Q: What does HSE give for Na$_{3}$Mg$_{2}$NpS$_{6}$ (C2/m, #12)?
A: The calculated smallest direct gap is 2.12 eV.

Q: What does HSE give for AlOF (P2$_{1}$/c, #14)?
A: The calculated smallest direct gap is 7.17 eV and the calculated band gap with SOC is 7.15 eV.

Task: estimate the HSE result for Rb$_{2}$MnU$_{2}$Se$_{6}$ (C2/m, #12).
Answer: calculated smallest direct gap 1.88 eV

Q: What does HSE give for Ag2PbPuBr8 (P-1)?
A: The calculated smallest direct gap is 0.95 eV.

Task: estimate the HSE result for Sr2PdPtO6 (R-3).
Answer: calculated smallest direct gap 1.28 eV, calculated band gap with SOC 1.19 eV and calculated E$_{g}$^dir (with SOC) 1.29 eV

Task: estimate the HSE result for mullite-type Mn2O5Y.
Answer: calculated smallest direct gap 3.12 eV
In experiments on it, the optical gap is 1.21 eV.

Q: What does HSE give for Gd2USe5 (Pnma, no. 62)?
A: The calculated smallest direct gap is 1.56 eV.

Q: What does HSE give for LiPaTiS$_{4}$ (Imma, #74)?
A: The calculated smallest direct gap is 0.42 eV.

Q: What does HSE give for Mg$_{6}$Sn$_{2}$Si (Immm, #71)?
A: The calculated smallest direct gap is 0.48 eV, the calculated band gap with SOC is 0.23 eV and the calculated E$_{g}$^dir (with SOC) is 0.48 eV.

Task: estimate the HSE result for NiGeS (Pca2$_{1}$, #29).
Answer: calculated smallest direct gap 0.58 eV, calculated band gap with SOC 0.37 eV and calculated E$_{g}$^dir (with SOC) 0.56 eV

Task: estimate the HSE result for CsAgUS3 (Cmcm).
Answer: calculated smallest direct gap 2.38 eV

Task: estimate the HSE result for Ba$_{4}$AlIr$_{2}$O$_{10}$ (Cmc2$_{1}$, #36).
Answer: calculated smallest direct gap 1.19 eV

Q: What does HSE give for CaSn$_{2}$Br$_{6}$ (C2/m, #12)?
A: The calculated smallest direct gap is 3.21 eV, the calculated band gap with SOC is 3.13 eV and the calculated E$_{g}$^dir (with SOC) is 3.15 eV.

Q: What does r2SCAN+rVV10 give for CsScNpSe$_{5}$ (Cmcm, #63)?
A: The calculated smallest direct gap is 0.37 eV and the calculated band gap with SOC is 0.21 eV.

Task: estimate the HSE result for Cs4USe5 (I4, no. 79).
Answer: calculated smallest direct gap 1.87 eV, calculated band gap with SOC 1.38 eV and calculated E$_{g}$^dir (with SOC) 1.48 eV

Q: What does r²SCAN give for Cs2RbCmF6 (Fm-3m)?
A: The calculated smallest direct gap is 3.90 eV.